| crystal | symmetry | method | remark | heat of formation [eV per atom] |
|---|---|---|---|---|
| Hf2S2Se4Te | No. 5 | r²SCAN | doubtful: it includes the strain energy of another functional's geometry | -1.08 |
| Na7O6Ta | No. 146 | GGA-PBEsol | - | -1.78 |
| C3NbVW | No. 44 | LDA | doubtful: it includes the strain energy of another functional's geometry | -0.32 |
| C3MoNbTa2 | No. 160 | SevenNet-l3i5 (machine-learned potential) | - | -0.40 |
| Sb3Sr | No. 12 | GGA-PBEsol | - | -0.43 |
| Ag2MgS4Ti | No. 82 | OFR2 | - | -0.93 |
| C2GaMo3 | No. 194 | PET-OMAD-S (machine-learned potential) | - | -0.12 |
| CaGa2In2 | No. 164 | optB88-vdW | - | -0.24 |
| Al2GaN4Sc | No. 156 | r2SCAN+D3(BJ)-ATM | - | -1.41 |
| Mo2N3Ti2 | No. 139 | OFR2 | - | -1.26 |
| Al2Co | No. 225 | HSE06 | - | -0.08 |
| Ag2LaP2Sr | No. 164 | GGA-PBEsol | - | -0.83 |
| Ga2NiZr6 | No. 189 | GGA-PBEsol | - | -0.44 |
| Al2La2Se | No. 166 | rSCAN | - | -1.26 |
| Al4CdP4Te | No. 160 | r²SCAN | - | -0.61 |
| LiNbTe2 | No. 194 | LDA | - | -0.69 |
| Ba2BiIrO6 | No. 2 | HSE06 | - | -1.70 |
| HfMoSn | No. 139 | PET-MAD-S 1.6 (machine-learned potential) | - | -0.12 |
| Cd2LaS3 | No. 164 | GGA-PBEsol | - | -1.04 |
| MgS2Zn | No. 160 | LAK | doubtful: it includes the strain energy of another functional's geometry | -1.40 |
| AsLaSb | No. 187 | AM05 | - | -0.74 |
| K6S2Se | No. 139 | r²SCAN | - | -1.27 |
| AgRh2Si | No. 123 | HSE06 | doubtful: it includes the strain energy of another functional's geometry | -0.61 |
| OsSbV | No. 216 | AM05 | - | -0.01 |
| Al3InP4 | No. 8 | r²SCAN | - | -0.64 |
| InAlSe2Te | Cm | HSE06+D3(BJ) | - | -0.61 |
| Ba2CuFO2 | No. 166 | GGA-PBEsol | - | -2.43 |
| AsIn3PSb | No. 21 | GGA-PBEsol | - | -0.13 |
| caesium silver indium chloride double perovskite | - | PBEsol+SOC | doubtful: it includes the strain energy of another functional's geometry | -1.43 |
| B2BaGa2O7 | No. 155 | r2SCAN+D3(BJ) | doubtful: it includes the strain energy of another functional's geometry | -2.53 |
| InSScSe | No. 160 | GGA-PBEsol | - | -1.25 |
| Ni2Sn3 | No. 194 | r²SCAN | - | -0.17 |